First-principles data

formula & space group & system & theory & remark & result \\
\hline
Cd4Hg3S6Se & P1 & Te substituting for S (site 6 of 6), 1 in 12 & PBEsol & - & substitutional energy 0.51 eV \\
MgSc$_{2}$HfO$_{6}$ & R3 & neutral Sc-on-Hf antisite defect (Sc$_{Hf}$), 40 atoms per supercell & PBEsol & - & net μ$_{spin}$ per cell 0.998 Bohr magnetons; largest atomic spin magnetic moment 0.099 Bohr magnetons \\
MnFe$_{5}$CoNi$_{5}$ & P4mm & Cr incorporated on the Fe sublattice (Cr$_{Fe}$) (site 4 of 5), with 20% chromium & PBEsol & - & cell parameter a 2.443 Å; lattice parameter c 21.29 Å; mean dopant–neighbour distance over the 12 closest atoms 2.474 Å; ΔV/V (per-atom volumes) -0.201 % \\
ordered ZnS$_{0.2}$Se$_{0.8}$ & I-4 & - & r2SCAN & - & elastic tensor component C$_{44}$ 44.03 GPa; ν (Hill average) 0.298; v$_{L}$ (polycrystal) 4.656 km/s; transverse sound velocity v$_{t}$ of the polycrystalline aggregate 2.497 km/s; elastic Debye temperature θ$_{D}$ 296.7 K \\
SrSiO3 & Pm-3m & Ir substituting for Sr, 1 in 8 & PBEsol & - & net μ$_{spin}$ per cell 3 Bohr magnetons; largest atomic spin magnetic moment 2.254 Bohr magnetons \\
Al$_{2}$Si$_{2}$S$_{5}$O & Cm & - & LDA & doubtful & hole effective mass (harmonic mean over directions) 0.562 m_0 \\
Ag$_{6}$Cu$_{3}$Al$_{5}$Sn & Fmm2 & - & rVV10 & - & density ρ 7.090 g/cm^3; average nearest-neighbor distance ⟨d$_{NN}$⟩ 2.774 Å; cell parameter a 4.152 Å; unit-cell parameter b 12.47 Å; lattice parameter c 19.75 Å; average nearest-neighbor distance around Sn (CN = 8) 3.011 Å \\
ordered Hf$_{0.75}$Zr$_{0.25}$S$_{1.75}$Te$_{0.25}$ & P3m1 & As incorporated on the S sublattice (As$_{S}$) (site 4 of 7), on 1 of 28 sublattice sites & r²SCAN+D3(BJ) & - & cell parameter a 3.670 Å; lattice parameter c 24.02 Å; mean dopant–neighbour distance over the 3 closest atoms 2.666 Å; ΔV/V (per-atom volumes) -0.222 % \\
Ag3SbO4 & P4122 & - & PBEsol & doubtful: two programs disagree under PBEsol & ΔH$_{f}$ -0.63 eV per atom \\
C11b Cr2Al & I4/mmm & - & r²SCAN+rVV10 & - & density of states N(E) averaged over approximately E$_{F}$ ± 0.4 eV 0.707 states/eV per atom \\
Zn4Si4Bi6SbP & P1 & - & PET-OMat-S+D3(BJ) (machine-learned potential) & - & ΔH$_{f}$ 0.23 eV per atom \\
RhAuIn4 & P4/mmm & (101) surface, 7.4 Å film & r2SCAN & - & average nearest-neighbor distance ⟨d$_{NN}$⟩ 2.725 Å; slab thickness between the outermost nuclei 5.699 Å; min. internuclear distance 2.685 Å \\